Calculated properties

hexagonal Ru2B3 (space group P6_3/mmc, no. 194) (structure optimized with r2SCAN) was studied in LAK + Boltzmann transport with a constant mean free path (remark: the same calculation in r2SCAN missed its lab check), where its apparent carrier density from the size of the mean Hall coefficient at 295 K equals 2.89 ×10²² cm⁻³ and its Hall mobility at 295 K per nm of mean free path equals 1.46 cm²/(V s).
the reaction SiCl3CH3* → CH3* + SiCl3* on Si-terminated hexagonal MoSi2(10-11) was studied in RPBE//rev-vdW-DF2, where its energy of the transition state relative to the gas-phase reactant equals 2.50 eV.
interstitial N segregated to the (101)[010] STGB of the θ phase CuAl2 (solute at its minimum-energy site, area per solute 0.92 nm²) was studied in DFT-r2SCAN (remark: a lower structure of the clean boundary exists), where its shortest N-Al distance from the solute equals 1.88 Å, its Bader charge of the N solute equals -2.64 e and its Voronoi volume of the N solute equals 9.9 Å³.
A C atom (in a molecule with no bond to the surface; bonded to 3 H and C; C-C 1.52 Å) of intact adsorbed Hf(NEtMe)4 on α-cristobalite SiO2(101) surface with 4.9 single silanol groups per nm² (areal coverage of 0.61 per square nanometer) was studied in r²SCAN+rVV10 (remark: at best metastable, as a reacted form is lower), where its bond length C-H equals 1.09 Å and its height above the adsorbate-free surface's top heavy atom equals 5.6 Å.
Within DFT-PBEsol, rutile TiO2 with 1 Zr for Ti in 8 formula units ((110) film at 0% biaxial strain, space group C2/m, the ideal rutile cell's axes a ≤ b) (remark: not checked against measurements; for one orientation of the dopants) is found to have a lattice constant a of 4.634 Å, a lattice constant b of 4.634 Å, a lattice constant c of 2.981 Å, a volume per formula unit of 32.01 Å³ and a largest deviation of a cell angle from 90° of 0.8 degrees.
an adlayer of NH3 on N-terminated ε-TaN(10-11) (1.12 nm² cell) was studied in r²SCAN+rVV10//rev-vdW-DF2 (remark: not checked against measurements; the program warned about an electronic state), where its mean adsorption energy per adsorbate (negative if bound) (7.1 per nm²) equals -0.92 eV.
The removal of one surface atom as AlBr3(g) on Br-substituted α-Al2O3(0001) (initially bare, 2.9 O replaced per nm², 2 Br per replaced O) (1.37 nm² supercell) was studied in RPBE//r²SCAN+rVV10 (remark: not checked against measurements; a rebuilt layer, which a real surface needn't reach; an upper bound), where its removal energy (at the easiest site found, with any ligands taken from the surface) equals 4.09 eV.
gaseous SnH2 (name: tin dihydride) was studied in binary-encounter-Bethe (BEB) theory on Hartree-Fock orbitals with an ωB97M-V threshold (remark: not checked against measurements), where its electron energy at the peak of the ionization cross section equals 48 eV.
Ga replacing In next to a missing In atom in ZB InP (minimum-energy geometry along the jump path) was studied in DFT-PBEsol (remark: the same calculation in r2SCAN missed its lab check), where its relaxation volume (charge -3, Fermi level at the valence band top) equals -37.4 Å³ and its relaxation volume (charge -3, Fermi level at the conduction band bottom) equals -75.9 Å³.
free-standing SnO2(100) (α-PbO2-type parent phase, Pbcn, No. 60, thickness of 6 cation layers) (2 adsorbed HF per face per 30 Å² surface unit cell, indices based on a 4.7 × 5.7 × 5.2 Å unit cell) was studied in LDA on r²SCAN+rVV10 geometries (remark: not checked against measurements), where its surface energy (mean of both faces, relative to the crystal and free HF at 0 K) equals -0.74 J/m2, its energy relative to the bulk rutile (P42/mnm) phase and free HF at 0 K equals -195.1 meV per cation, its energy of the crystal that it was cut from relative to the bulk rutile (P42/mnm) phase equals 36.8 meV per cation and its energy change from the bare film (per HF taken up, negative if favorable) equals -2.511 eV.
Within DFT-r2SCAN, hexagonal ZnO (space group P6_3mc, no. 186) (WZ, (11-20)[0001] shear loading, other σij = 0) is found to have a strain normal to the plane (at 1.4% shear strain) of 0.0 %, a strain normal to the plane (at 3.5% shear strain) of -0.1 %, a strain normal to the plane (at 7% shear strain) of -0.3 %, a strain normal to the plane (at 10.5% shear strain) of -0.7 %, a strain normal to the plane (at 14% shear strain) of -1.3 % and a strain normal to the plane (at 17.5% shear strain) of -2.1 %.
An In atom (bonded to 4 O at 2.02 to 2.12 Å) in amorphous InGaZnO4 of low density (4.75 g/cm³) (defect-free, quenched sample 3) was studied in LAK on r²SCAN geometries (remark: such values missed their lab check, which had only other elements; a learned potential made the glass; the sign means little, as η is near 1), where its quadrupole coupling C_Q of ¹¹⁵In equals 265 MHz.
A vacancy of Ge next to interstitial H in diamond-cubic Ge (space group Fd-3m) (net spin 1 μB at charge 0 and 0 μB at charge -1) was studied in DFT-HSE06 (remark: the spin is unsure), where its mass-weighted displacement ΔQ between the charge states (0/-1) equals 2.90 amu^½ Å and its largest displacement of an atom between the charge states (0/-1) equals 0.24 Å.
the ligand-exchange pathway from WOF4 + AlH3 to WH(O)F3 + AlH2F in the gas phase was studied in transition-state theory with Eckart tunneling on PBE0-D3(BJ)//ωB97X-D3(BJ) (remark: not checked against measurements; in ωB97M-V at 300 °C it's limited by collisions, so only an upper bound; overstated, as the saddle lies below the reactants), where its log10 of the rate constant in cm³ molecule⁻¹ s⁻¹ (100 °C, high-pressure limit) equals -9.4, its log10 of the rate constant in cm³ molecule⁻¹ s⁻¹ (200 °C, high-pressure limit) equals -9.3, its log10 of the rate constant in cm³ molecule⁻¹ s⁻¹ (300 °C, high-pressure limit) equals -9.3 and its log10 of the rate constant in cm³ molecule⁻¹ s⁻¹ (400 °C, high-pressure limit) equals -9.2.
Within HSE06 on r²SCAN+rVV10 geometries, rocksalt GaN with O on 12.5% of the anion sites and compensating vacancies on 4.17% of the cation sites (no external stress, supercell composition Ga46N42O6) (remark: not checked against measurements) is found to have a highest filled level relative to the wurtzite phase's (aligned at the anions) of -0.47 eV and a lowest empty level relative to the wurtzite phase's (aligned at the anions) of -0.65 eV.
the Σ3 (441)/(225)[1-10] asymmetric tilt grain boundary in fcc Au was studied in DFT-r2SCAN (remark: not checked against measurements), where its work of separation to the crystal's plain, relaxed faces equals 1.93 J/m² and its work of cleaving the perfect crystal on the boundary's planes equals 2.08 J/m².
the gas-phase dissociation MoCl3(PMe3) → MoCl2(PMe3) + Cl was studied in r²SCAN-D4//ωB97X-D3(BJ) (remark: not checked against measurements; a ground state's spin is unsure), where its bond dissociation energy at 0 K equals 3.76 eV.
Within ωB97M-V/SMD//B3LYP-D4, H3PO4-assisted hydrolysis of the Si–N bond of SiH-NH at a corner of the Si4(NH)6 cage (silicon nitride cluster model, other corners H-terminated) in aqueous solution (3 added explicit waters, c(etchant) = 1 mol/L, along the associative path) (remark: this method missed its lab check; in ωB97M-V/SMD it lies below a neighboring minimum, so is no barrier from that side) is found to have a Gibbs energy of the second transition state relative to the separated reactants (Si-N breaks and H transfer, 25 °C) of -15.0 kJ/mol.
the gas-phase EI fragmentation pathway SnF2Br2 + e⁻ → SnF2Br + Br⁺ + 2e⁻ was studied in r²SCAN-D4//ωB97X-D3(BJ) (remark: not checked against measurements), where its thermochemical threshold energy at 0 K equals 14.79 eV.
The reaction [C4H7O]* + Mo(PhEt)2 → [C4H7O]Mo(PhEt)* + PhEt (Mo(PhEt)2 = bis(ethylbenzene)molybdenum) at a full inhibitor layer of butanal (bound by butanal → C4H7O* + ½ H2; 5.6 per nm²) on clean TiN(100) surface (1.78 nm² supercell, gas pressure 10 Pa) was studied in transition-state theory on rev-vdW-DF2//r²SCAN+rVV10 (remark: not checked against measurements; a higher saddle may lie on the way; from a constrained structure, not a true saddle; its electronic state is in doubt; the separated products may be too high; with estimated vibrations), where its log10 of the net rate per site in s⁻¹, ignoring competing reactions (150 °C) equals -53.2, its log10 of the net rate per site in s⁻¹, ignoring competing reactions (250 °C) equals -43.4 and its log10 of the net rate per site in s⁻¹, ignoring competing reactions (350 °C) equals -36.7.
Within ωB97M(2)//PBE0-D3(BJ), the gas-phase reaction cyclo[C(CH3)(SiI3)CHCHCHCH] → cyclo[C(CH2)CHCHCHCH] + SiHI3 (remark: not checked against measurements) is found to have a reaction enthalpy at 298 K of 145.4 kJ/mol.
SrTiO3 (perovskite, 4 f.u. cell, 3 Ba in place of Sr) (lowest arrangement found, (001) film at -2% biaxial strain, space group P4mm) was studied in DFT-PBEsol (remark: not checked against measurements; for one orientation of the dopants), where its lowest zone-center optical phonon (20-atom cell, no LO-TO splitting) equals 99 cm-1 and its highest zone-center optical phonon (20-atom cell, no LO-TO splitting) equals 802 cm-1.
The reaction [C2H3O2]* + RuCp2 → C5H5* + [C2H3O2]Ru(C5H5) (RuCp2 = bis(cyclopentadienyl)ruthenium) at a full inhibitor layer of acetic acid (bound by AcOH + NH2* → C2H3O2* + NH3; 4.3 per nm²) on amorphous Si3N4 with 4.3 NH2 and 4.3 NH per nm² (1.16 nm² cell, gas at 10 Pa) was studied in transition-state theory on HSE06-D3(BJ)//r²SCAN+rVV10 (remark: not checked against measurements; from a constrained structure, not a true saddle; its edge-sharing tetrahedra may be unusually reactive; one patch of a glass that a learned potential made; the slab has a lower form; with estimated vibrations), where its log10 of the rate constant of the reaction from the adsorbed state in s⁻¹ (250 °C) equals -36.4.
Hf hopping between interstitial positions in monoclinic ZrO2 (path: the lowest for long-range travel along one line, charge +4) was studied in DFT-r2SCAN (remark: a rival form or path lies close; not checked against measurements), where its migration barrier at a hydrostatic volume change of -1.5% equals 2.359 eV, its migration barrier at a hydrostatic volume change of +1.5% equals 1.979 eV, its migration barrier at -2% biaxial strain in the (001) plane equals 1.870 eV, its migration barrier at +2% biaxial strain in the (001) plane equals 2.311 eV, its migration barrier at -1% strain under uniaxial stress along [100] equals 2.237 eV and its migration barrier at +1% strain under uniaxial stress along [100] equals 2.046 eV.